Simulation summary

| crystal | symmetry | system | theory | remark | surface energy [J/m2] |
|---|---|---|---|---|---|
| (110)-oriented half-Heusler ZrPdGe surface | - | 4.3 Å thick film | LAK | doubtful: it includes the strain energy of another functional's geometry | 1.49 |
| (11$\bar{2}$0)-oriented MgCd$_3$Se$_3$Te surface | #156 | 10.9 Å thick film | GGA-PBEsol | - | 0.29 |
| (110)-oriented Sr$_2$MgZn surface | #123 | 5.5 Å thick film | HSE | doubtful: it includes the strain energy of another functional's geometry | 0.45 |
| (010)-oriented PbSn$_5$Te$_6$ surface | #12 | 6.7 Å thick film | r²SCAN | - | 0.47 |
| (010)-oriented Tl$_5$F$_3$Br$_2$ surface | #12 | 6.4 Å thick film | r²SCAN | - | 0.15 |
| (110)-oriented RhPtCu$_4$ surface | #123 | 5.7 Å thick film | TM | doubtful: it includes the strain energy of another functional's geometry | 2.35 |
| (101)-oriented Ti$_5$ZnSb$_2$ surface | #140 | 11.4 Å thick film | DFT-LDA | doubtful: it includes the strain energy of another functional's geometry | 1.95 |
| (010)-oriented Ag$_3$Zn$_2$F$_8$ surface | #12 | 9.6 Å thick film | PET-MAD-S 1.6 (machine-learned potential) | - | 0.43 |
| MoPt5 | Cmmm | (010) surface, 11.8 Å film | mBEEF | doubtful: it includes the strain energy of another functional's geometry | 1.69 |
| (100)-oriented ScRhPtIn surface | #119 | 10.7 Å thick film | r2SCAN+D3(BJ)-ATM | doubtful: it includes the strain energy of another functional's geometry | 1.79 |
| (110)-oriented Sc$_5$RuPd$_4$ surface | #123 | 6.9 Å thick film | BEEF-vdW | doubtful: it includes the strain energy of another functional's geometry | 1.38 |
| (100)-oriented CaPdBi surface | #62 | 3.7 Å thick film | r2SCAN+SOC | doubtful: it includes the strain energy of another functional's geometry | 0.79 |